Calculated properties

| Crystal | Space group | Case | Functional | Average volume per atom [Å^3/atom] |
|---|---|---|---|---|
| InGa3N4 | P-4m2 | +1.5% uniaxial strain along [100] | GFN1-xTB (tight binding) | 13.9 |
| HfNH | F-43m | - | DFT (r2SCAN) | 10.0 |
| monoclinic InAlPtBa | No. 8 | - | DFT-PBEsol | 26.0 |
| orthorhombic TaSbV2O10 | No. 38 | - | PET-OMat-S (machine-learned potential) | 15.9 |
| Mg5S3SeTe | Imm2 | at 2 GPa | PET-OMAD-S (machine-learned potential) | 24.2 |
| ZnBi2TiO6 | R3 | - | SevenNet-0 (machine-learned potential) | 13.2 |
| tetragonal InCuBe2S4 | No. 121 | - | DFT-PBEsol | 17.2 |
| orthorhombic GeSiO4 | No. 65 | 3 GPa | PET-OMat-S (machine-learned potential) | 8.8 |